Calculated properties

Ti11PbAl4O2 in P4mm, middle pair / PET-OMat-S (machine-learned potential) / pair interaction energy E_int (negative values indicate attraction): 0.741 eV
Sc5Co2 in C2/c, (110) surface, 10.8 Å film / r²SCAN / average distance from each atom to its closest neighbor: 2.455 Å / slab thickness d between the centres of the outermost atoms: 9.752 Å / shortest interatomic distance d_min: 2.315 Å
Cu₂ZnAlSe₄ in I4̄2m, cadmium-on-aluminum substitution (Cd_Al), 1/4 substitution / GGA-PBEsol / energy of substitution: 1.5 eV
Sr₂Sc₂O₅ (010) surface in C2/m, film 6.2 angstroms in thickness / HISS / computed bandgap energy: 4.6 eV
TaMoSi₂C₄ (112̄0) surface in P3m1, film 7.8 angstroms in thickness / HSE / electronic DOS in a window of about ±0.2 eV centered on the Fermi energy: 0.135 states/eV per atom
Ti3Zn3N in Fd-3m, Mo substituting for Ti, 1 in 12 / WC / electronic DOS in a window of about ±0.4 eV centered on the Fermi energy: 0.650 states/eV per atom
Cr₃NAs (100) surface in I4/mcm, film 5.3 angstroms in thickness / r2SCAN+rVV10 (remark: doubtful: the cells may be in different spin or electronic states, so their differences needn't come from the stated change) / electronic DOS in a window of about ±0.2 eV centered on the Fermi energy: 0.251 states/eV per atom / spin polarization near the Fermi level: 98.84 % / largest single-site spin moment (m_max): 2.745 μ_B
L10 VPt (110) surface, film 9.4 angstroms in thickness / GGA-PBEsol / workfunction: 4.8 eV
RbK₂Cl₃ (010) surface in Immm, film 12.7 angstroms in thickness / r²SCAN / average distance from each atom to its closest neighbor: 3.165 Å / slab thickness d between the centres of the outermost atoms: 9.801 Å / shortest interatomic distance d_min: 3.143 Å
Fe₃CoNi, (11-20) film, ~7 Å thick / GGA-PBEsol (remark: not the ground state) / magnetization M: 2.0 Bohr magnetons per atom
PtAu₂Zn in P4mm / PET-OMAD-S (machine-learned potential) / single-crystal elastic constant C44: 45.00 GPa / isotropic Poisson ratio (VRH): 0.415
Co₅Si (110) surface in P4/mmm, film 5.4 angstroms in thickness / HISS (remark: doubtful: the cells may be in different spin or electronic states, so their differences needn't come from the stated change) / electronic DOS in a window of about ±0.2 eV centered on the Fermi energy: 0.168 states/eV per atom / spin polarization near the Fermi level: 43.36 % / largest single-site spin moment (m_max): 2.145 μ_B